Calculated properties

crystal  space group  case  method  work function φ [eV]
TaAu  No. 123  (101) surface plane  r²SCAN  4.77
Ti$_{2}$TlC MAX phase  -  (10$\bar{1}$2) surface plane  r²SCAN  3.35
Y2ZrN  Immm  (103) surface  r2SCAN+rVV10  3.04
Nd$_{2}$CuTe$_{4}$  No. 4  (10$\bar{1}$) surface plane  r²SCAN  5.26
Sc$_{3}$SbSe$_{2}$  No. 15  (10$\bar{1}$) surface plane  PBEsol  3.56
Zr3P  P42/n  (100) surface  PBEsol  3.45
TiZnGa$_{2}$  No. 123  (111) surface plane  r²SCAN  4.56
MnPt$_{6}$Zn$_{5}$  No. 65  (010) surface plane  r²SCAN  4.73
YCu$_{4}$Al  No. 65  (201) surface plane  r²SCAN  3.97
Mo$_{3}$Al$_{2}$C  No. 213  (310) surface plane  r²SCAN  4.36
Ru$_{3}$Si  No. 123  (110) surface plane  r²SCAN  4.93
Mg$_{3}$CuAu$_{4}$  No. 123  (103) surface plane  r²SCAN  4.18
Ni$_{2}$ZnP  No. 62  (111) surface plane, spin-restricted  r²SCAN  4.75
Ca$_{2}$Ir  No. 225  (111) surface plane  r²SCAN  2.55
Co2Pd3  R-3m  (01-15) surface  r²SCAN  4.94
LaNi$_{3}$B  No. 74  (011) surface plane, spin-restricted  r2SCAN+rVV10  3.14